Crystal  Case  Method  Remark  Result
a free-standing (111) film of 4 cation layers cut from polar orthorhombic (Pca21) HfO2  polar axis c, with 1 × (OH⁻ added on the positive face and H⁺ added on the negative face) per 45 Å² cell  r²SCAN+rVV10  not checked against measurements  mean bond length of OH bound to 2 cations (at the polarization's positive face) 2.25 Å; mean Bader charge of OH bound to 2 cations (at the polarization's positive face) -0.69 e
unsupported 8-cation-layer Hf0.5Zr0.5O2 (111) slab cleaved from the monoclinic P21/c phase  Hf planes alternating with Zr planes, H2O coverage: 4 per 49 Å² cell on each face  r²SCAN+rVV10  not checked against measurements; sensitive to the arrangement of H  mean bond length of OH bound to 2 cations (at the face with the higher vacuum level) 2.15 Å; mean Bader charge of OH bound to 2 cations (at the face with the higher vacuum level) -0.69 e; mean bond length of H2O bound to 1 cation (at the face with the higher vacuum level) 2.41 Å; mean Bader charge of H2O bound to 1 cation (at the face with the higher vacuum level) 0.01 e